InGaPSb (space group Pmm2), lattice fixed to that of InGaPAs by PBEsol -> mean nearest-neighbour (NN) spacing 2.421 Å, avg. NN distance at the Sb site (4 neighbors) 2.594 Å